optB88-vdW predicts that the point defect Mo_Ta in tantalum oxide Ta₂O₅ (space group Cmmm, No. 65) (Mo doping level: 25%) has a net spin moment of the cell of 0.920 μB and a largest spin moment on one atom of 0.678 μB. HSE12s predicts that Se substituting for S (6-fold site) in RaCrS2 (space group P4/nmm) (1 in 16) has a net spin moment of the cell of 32 μB and a largest spin moment on one atom of 3.546 μB. r2SCAN+rVV10 predicts that Pd substituting for Rh in RhFeNi2O6 (space group R3) (1 in 4) has a net spin moment of the cell of 29 μB and a largest spin moment on one atom of 3.876 μB. r2SCAN+D3(BJ)-ATM gives the point defect Sn_Al (site 1 of 3) in ordered In₀.₆₂₅Al₀.₃₇₅As (space group R3m, No. 160) (substitution level 1/9) (remark: doubtful) a net spin moment of the cell of 0.375 μB and a largest spin moment on one atom of 0.058 μB. SCAN+rVV10 gives the point defect Cl_O (4-fold site) in Mg₂BiAsO₆ (space group Cmcm, No. 63) (substitution level 1/24) (remark: doubtful: the moment doesn't fit the electron count, so bands are partly filled on this k-mesh) a net spin moment of the cell of 0.629 μB and a largest spin moment on one atom of 0.112 μB. PBE0 predicts that the point defect Ag_Cu in NaTl₃Cu₄Te₂O₁₂ (space group C2/m, No. 12) (substitution level 1/8) (remark: not the ground state; doubtful: the cells may be in different spin or electronic states, so their differences needn't come from the stated change) has a net spin moment of the cell of 6 μB. LDA+U gives Co substituting for Ge in rutile GeO2 (space group P42/mnm) (1 in 8) a net spin moment of the cell of 1 μB and a largest spin moment on one atom of 0.779 μB. r2SCAN+D3(BJ)-ATM gives Sb substituting for Te (site 2 of 3) in Cd2Zn2SeTe3 (space group P3m1) (1 in 12) (remark: doubtful: the moment doesn't fit the electron count, so bands are partly filled on this k-mesh) a net spin moment of the cell of 0.556 μB and a largest spin moment on one atom of 0.136 μB. r2SCAN+D4 gives the neutral point defect v_Si in Han purple (BaCuSi₂O₆) (space group I4/mmm, No. 139) (40-atom host supercell) a net spin moment of the cell of 0.000 μB and a largest spin moment on one atom of 0.170 μB. DFT-r2SCAN gives Lu substituting for Y (site 2 of 2) in Gd3YO6 (space group R-3) (1 in 4) a net spin moment of the cell of 84 μB and a largest spin moment on one atom of 6.913 μB. DFT-r2SCAN predicts that Np substituting for U in UH2O4 (space group Cmce) (1 in 8) has a net spin moment of the cell of 1.001 μB and a largest spin moment on one atom of 1.133 μB. DFT-r2SCAN gives the neutral point defect v_Cu (site 1 of 2) in MgCu₂P₂O₈ (space group C2, No. 5) (52-atom host supercell) (remark: doubtful: two programs disagree under PBEsol) a net spin moment of the cell of 7 μB.